Simulation summary

Within SG4, hexagonal Sc<sub>2</sub>TeSe [P-6m2] (+3% [0001] uniaxial strain) is found to have a V/N of 22.1 Å³ per atom.